Computed values

r2SCAN gives ordered GaP0.4As0.6(100) surface (Imm2) (7.9 Å film) a mean nearest-neighbour (NN) spacing of 2.373 Å, a separation of the film's two opposite outermost atomic planes of 6.522 Å and a shortest nearest-neighbor distance of 2.322 Å.
PBE gives a (11-20) surface slab of ordered Hf0.5Zr0.5 (about 10 Å thick, with Li for the outermost Hf) a mean nearest-neighbour (NN) spacing of 3.064 Å, a thickness t measured between outermost atomic centres of 8.142 Å and a substituent–host nearest-neighbor distance in the film of 3.180 Å.
PBEsol gives Sr2InPO6(110) surface (Fm-3m) (8.2 Å film) a mean nearest-neighbour (NN) spacing of 1.928 Å, a separation of the film's two opposite outermost atomic planes of 7.773 Å and a shortest nearest-neighbor distance of 1.573 Å.
r2SCAN gives chalcopyrite ZnSiP2(110) surface (7.6 Å film) a mean nearest-neighbour (NN) spacing of 2.236 Å, a separation of the film's two opposite outermost atomic planes of 6.429 Å and a shortest nearest-neighbor distance of 2.135 Å.